DFT results

PBEsol predicts that the band of the Si-O stretch of O bonded to Hf and Si (the higher in wavenumber of 2 such; one mode per cell) at the reacting site after the step (O)2Hf(NEtMe)2* + H2O → (O)2Hf(NEtMe)(OH)* + HNEtMe (earlier: Hf(NEtMe)4 binds at O-H and loses NEtMe as HNEtMe, then the grafted group loses NEtMe as HNEtMe to another O-H) on amorphous SiO₂ with 4.1 OH/nm² (1.5 nm² cell) (remark: one small patch, and a learned potential made the glass; the product may have lower forms) has an avg. bond length (stretching bonds) of 1.614 angstrom.